| Compound | System | Theory | Remark | Onset of the O K-edge absorption (where the cross-section reaches 0.25 Mb) [eV] | Centroid of the O K-edge absorption (over 528 to 548 eV) [eV] | Peak energy of the O K-edge absorption (1st of 4 peaks) [eV] | Peak energy of the O K-edge absorption (2nd of 4 peaks) [eV] | Peak energy of the O K-edge absorption (3rd of 4 peaks) [eV] | Peak energy of the O K-edge absorption (4th of 4 peaks) [eV] |
|---|---|---|---|---|---|---|---|---|---|
| amorphous InGaZnO4 | O atom (neighbours In at 2.07 Å (which has 5 O), In at 2.11 Å (5 O), In at 2.18 Å (6 O)), pristine, quenched model 2, 1 eV broadening, energies calibrated against the measured ZnO peak | r2SCAN with half a core hole | such values missed their lab check; a learned potential made the glass | 531.15 | 538.37 | 533.2 | 535.2 | 538.8 | 543.4 |